HISS run on C4TaV3 (Pm-3m, no. 221) finished: N(E) within ~0.4 eV of E_F = 0.377 states/eV per atom, VRH shear modulus G = 261.9 GPa, VRH Young's modulus = 632.0 GPa, largest normal-mode wavenumber at the simulation cell's Brillouin-zone center = 819.1 1/cm, mixing enthalpy with respect to Fm-3m TaC and Fm-3m VC = 79.47 meV per atom, Poisson's ratio (Hill) = 0.206
DFT-HSE06 run on Ba2LaPt3Sn3 (R32, no. 155) finished: N(E) within ~0.4 eV of E_F = 0.539 states/eV per atom, largest normal-mode wavenumber at the simulation cell's Brillouin-zone center = 174.5 1/cm
DFT-PBEsol run on ordered Zr0.5Ti0.5 (P-3m1, no. 164), 4:4 superlattice finished: N(E) within ~0.4 eV of E_F = 1.333 states/eV per atom
SOGGA run on Fe3S4Ti2 (Cm, no. 8) finished: N(E) within ~0.4 eV of E_F = 0.714 states/eV per atom, spin polarization near the Fermi level = -27.30 %, largest atomic spin magnetic moment = 2.049 μB, mixing enthalpy with respect to I4/m Ti5S4 and I4/m Fe5S4 = 35.14 meV per atom